Simulation summary

- clean Ir(111), surface Ir atom (bonded to H and 9 Ir; level with the adsorbate-free surface's top heavy atom; one of 4 alike) beside reacted SiH3(NiPr2) (split into C6H14NSi (on Ir) and 3 × H (on Ir)), coverage 0.98 per nm²: r2SCAN+rVV10 (remark: other products may be lower) length of the Ir–H bond 1.93 Å, lower end of the Ir–Ir bond-length range 2.64 Å, upper end of the Ir–Ir bond-length range 2.78 Å